YFeGe2 [No. 166], neutral Ge antisite on the Fe site, 32-site supercell by PBEsol (remark: not the ground state; doubtful) → density of states within about 0.4 eV of the Fermi level 0.652 states/eV per atom, spin polarisation near the Fermi level -6.90 %, net spin moment of the cell 1.687 μB, largest spin moment on one atom 0.886 μB